DFT results

Compound; Space group; Case; Method; E(ε) − E(0) [meV atom⁻¹]; Mean biaxial stress (tension positive) [GPa]
monoclinic In₆AuNiCoPd; No. 6; (001) in-plane biaxial strain of +1.5%; PET-OMat-S (machine-learned potential); 3.792; 1.936